DFT results

transition-state theory on rev-vdW-DF2//r²SCAN+rVV10 run on bare noncrystalline HfO2, reaction Hf(OtBu)4 → Hf(OtBu)3* + OtBu* (Hf(OtBu)4 = tetrakis(tert-butoxo)hafnium), in-plane cell area 1.19 nm², pressure of the gas 10 Pa (remark: this method missed its lab check on sticking probabilities; crowded by its periodic images; one patch of a glass that a learned potential made; the product can fall back, so it assumes a further step that takes 1 s) finished: log10 of the net rate per site in s⁻¹ at 150 °C, for this reaction in the absence of competing ones = 1.5, log10 of the net rate per site in s⁻¹ at 250 °C, for this reaction in the absence of competing ones = 1.4, log10 of the net rate per site in s⁻¹ at 350 °C, for this reaction in the absence of competing ones = 1.3, log10 of the net rate per site in s⁻¹ at 450 °C, for this reaction in the absence of competing ones = 1.0
transition-state theory on r²SCAN+rVV10 run on clean Cu(111) surface, reaction HfCp(NMe2)3 → C11H22HfN3* + H* (by C-H scission; HfCp(NMe2)3 = (cyclopentadienyl)tris(dimethylamido)hafnium) at a full inhibitor layer of butyltrihydroxysilane (bound by Si(nBu)(OH)3 → SiC4H11O3* + ½ H2; 5.4 per nm²), in-plane cell area 1.48 nm², pressure of the gas 10 Pa (remark: not checked against measurements; a surface atom is drawn up, over an unknown barrier; from a constrained structure, not a true saddle; the final products' energy is unknown; the reference layer relaxed to a lower form; with estimated vibrations) finished: log10 of the net rate per site in s⁻¹ at 150 °C, for this reaction in the absence of competing ones = -43.6, log10 of the net rate per site in s⁻¹ at 250 °C, for this reaction in the absence of competing ones = -35.8, log10 of the net rate per site in s⁻¹ at 350 °C, for this reaction in the absence of competing ones = -30.4